Simulation summary

Formula  Symmetry  System  Method  Remark  Result
V2YLaO8  I-4m2  -  revTPSS  -  electron effective mass m* 1.18 m₀
In2BNP2  Cm  -2.25% uniaxial strain along [001]  GGA-PBEsol  -  volume per atom 16.7 Å^3/atom
AlSc2CaO  P4/mmm  -  GGA-PBEsol  -  lowest optical-branch frequency at the BZ center (negative for an imaginary mode) 170.2 cm-1; phonon-limited in-plane resistivity ρab at 300 K 25.16 μΩ·cm; phonon resistivity ρph parallel to c at T = 300 K 34.10 μΩ·cm; electron-phonon interaction constant lambda 0.203; electron mean free path (EMFP) at 300 K 8.107 nm
ZrRuNiMg  F-43m  on the lattice of ZrRuNiIn  DFT-LDA  -  net magnetic moment μ 0.00 μ_B/atom
Al3In4As2Sb5  R3m  +3% uniaxial strain along [0001]  r²SCAN+rVV10  -  calculated electronic band gap 0.00 eV
Ge5S4Te  C2/m  -  GGA-PBEsol  -  lowest optical-branch frequency at the BZ center (negative for an imaginary mode) -100.2 cm-1
CoZrMg  Cmcm  at 3 GPa  EAM (force field)  doubtful: it relaxed to a cell whose proportions differ from the given one's by over 8%; without LO-TO splitting  highest phonon wavenumber at q = 0 (without LO–TO splitting) 360 cm-1
Hf4CoAg  P4/mmm  -  HSE  -  calculated electronic band gap 0.00 eV
Y3La5Mg4  I4/mmm  -  HSE  -  calculated electronic band gap 0.00 eV
RuVP  F-43m  -  GGA-PBEsol  -  lowest optical-branch frequency at the BZ center (negative for an imaginary mode) 255.7 cm-1
Mg2In2O5  R3m  +3% uniaxial strain along [0001], other dimensions held  GGA-PBEsol  without LO-TO splitting  highest phonon wavenumber at q = 0 (without LO–TO splitting) 662 cm-1
Na2ZnSnS4  I-42m  -  GGA-PBEsol  without LO-TO splitting  highest phonon wavenumber at q = 0 (without LO–TO splitting) 338 cm-1
Ag2IrNiCu2Al2  P-4m2  -  r²SCAN  -  volume per atom 13.7 Å^3/atom
Y2ScInN4  Pmmm  -  DFT-LDA  -  electron effective mass m* 0.21 m₀
RbCl2F  P4/mmm  -0.5% uniaxial strain along [100]  r²SCAN  -  strain-induced change in total energy 0.052 meV/atom; stress along the uniaxial loading direction (positive for tension) -0.124 GPa
Sn3CdO4  Amm2  -  HSE06+D3(BJ)  -  formation enthalpy -1.17 eV/atom